Computed values

1. Sn₄Ge₂S₃Te₃ [Pm]: r²SCAN theoretical largest eigenvalue gap in the neighborhood of the Fermi level 0.304 eV, theoretical energy of the lowest unoccupied state relative to the highest occupied state 0.304 eV
2. Fe5RhPt2 [I4/mmm]: PBEsol+DMFT largest long-lived d-shell local moment in the paramagnetic state 2.180 Bohr magnetons, maximum equal-time d-shell moment 2.576 Bohr magnetons
3. Sr₂In₃ [Fdd2], point defect V_Sr⁰, 30-site supercell: r²SCAN average nearest-neighbor outward relaxation at the defect site -0.030 Å, maximum change in position of a host atom 0.147 Å
4. C14 HfFe₂: r²SCAN V/N 15 Å³ per atom
5. YRh₄CuGa₂ [P4/mmm], point defect Sn_Ga (14-fold site), 1 out of 8: GGA-PBEsol energy of substitution -0.2 eV
6. YbNiSb half-Heusler, point defect Al_Ni, 1 out of 8: GGA-PBEsol near-E_F spin polarization -22.62 %, maximum atom-resolved spin moment 0.268 Bohr magnetons
7. (110) ScTiCo₂ surface [Fm3̄m], t_film = 8.5 Å: GGA-PBEsol surface energy σ 1.8 J/m2
8. Zr₂Ni₃Ir [R3̄m]: r²SCAN V/N 15 Å³ per atom
9. CuAs₂Se [P3m1]: DFT-LDA ΔH_f 0.0 eV per atom
10. MgLaCuZn [F4̄3m], point defect Ca_Mg, 1 out of 8: HSEsol average DOS within approximately ±0.4 eV of the Fermi level 0.449 states/eV per atom
11. dimagnesium silicide [P6̄2m], point defect As_Si (site 2 of 2), 1 out of 18: GGA-PBEsol unit-cell edge length a 7.004 Å, length of lattice vector c 4.099 Å, average of the 9 shortest interatomic distances from the doping site 2.904 Å, change in average atomic volume 0.070 %
12. LuInSe₂ [Cm]: HSE V/N 28 Å³ per atom
13. Ti4SnTe8 [R-3m], Se substituting for Te (4-fold site), 1 in 16: rVV10 (remark: doubtful: it includes the strain energy of another functional's geometry) energy of substitution -0.7 eV
14. Mg₄Si₃GeP₂As₆ [P1]: PET-OMAD-S (machine-learned potential) V/N 23 Å³ per atom
15. neptunium monotelluride [Fm3̄m]: HISS maximum atom-resolved spin moment 3.788 Bohr magnetons
16. SrPd₄In [F4̄3m]: HSE VRH Poisson's ratio 0.411
17. Ni₅GeS₂ [I4/mmm], ultrathin sheet, 2L: r2SCAN+rVV10 WF 5.3 eV
18. Nb5Mo4Al [P4/mmm], (110) surface, 6.9 Å film: GGA-PBEsol WF 4.7 eV
19. Ge₆SiC [R3m]: r²SCAN V/N 20 Å³ per atom
20. ZrTiB₄ [P6/mmm]: BLYP (remark: doubtful: it includes the strain energy of another functional's geometry) ΔH_f -0.9 eV per atom
21. Zr₃TaN₂ [Cmcm]: SevenNet-0 (machine-learned potential) softest optical mode frequency at q = 0 (negative if unstable) -60.30 cm-1
22. (112̄0) Fe₂Ni₅ surface [R3̄m], t_film = 3.7 Å: MACE-MPA-0 (machine-learned potential) surface energy σ 2.3 J/m2
23. ZrPd4Zn5 [P4/mmm], (110) surface, 8.7 Å film: GGA-PBEsol average DOS within approximately ±0.2 eV of the Fermi level 0.513 states/eV per atom
24. BaCu2Si [P63/mmc], (10-10) surface, 10.7 Å film: HSE average DOS within approximately ±0.2 eV of the Fermi level 0.241 states/eV per atom